First-principles data

When a substrate-free Hf0.5Zr0.5O2 film 6 cation layers thick, cut parallel to the (101) plane of the tetragonal P42/nmc crystal (indexed on a 3.6 × 3.6 × 5.2 Å cell, Hf and Zr in alternate planes, with 2 H2O taken up on each face, doped with 2 Gd for Hf and 1 O vacancy per 45 Å² cell, dopants in the middle layers) is calculated with r2SCAN+rVV10 (remark: not checked against measurements; sensitive to the arrangement of H; its sign can depend on which middle layer the dopants took), the ΔE_vac(doped) − ΔE_vac(undoped), both taken as the originally higher-E_vac face minus the originally lower one is 0.27 eV.
When a free-standing (001) film of 6 cation layers cut from polar orthorhombic (Pca21) Hf0.5Zr0.5O2 (polar axis c, Hf and Zr in alternate planes, 1×2 cell, with 2 × (OH⁻ added on the positive face and H⁺ added on the negative face), doped with 1 Ce for Hf per 53 Å² cell, dopants in the outermost cation layer at the polarization's positive face) is calculated with r2SCAN+rVV10 (remark: not checked against measurements; sensitive to the arrangement of H), the change in vacuum-level offset upon doping (positive-polarization face minus negative-polarization face) is 0.05 eV.